[DFT-PBE] MgSiN2 in R3m, (11-20) surface, 7.7 Å film: mean nearest-neighbor separation = 1.778 angstrom, separation of the film's two opposite outermost atomic planes = 6.792 angstrom, minimum distance between any two atoms = 1.633 angstrom
[DFT (r2SCAN)] InGaS2Te in Imm2, (010) surface, 7.5 Å film: mean nearest-neighbor separation = 2.431 angstrom, separation of the film's two opposite outermost atomic planes = 8.237 angstrom, minimum distance between any two atoms = 2.266 angstrom
[DFT-PBE] La2Ni2In in P4/mbm, (101) surface, 6.9 Å film: mean nearest-neighbor separation = 2.685 angstrom, separation of the film's two opposite outermost atomic planes = 6.060 angstrom, minimum distance between any two atoms = 2.495 angstrom
[DFT (r2SCAN)] Mg3Zn2O5 in C2/m, (100)-oriented surface, 8.6-Å-thick slab: mean nearest-neighbor separation = 1.971 angstrom, separation of the film's two opposite outermost atomic planes = 7.558 angstrom, minimum distance between any two atoms = 1.883 angstrom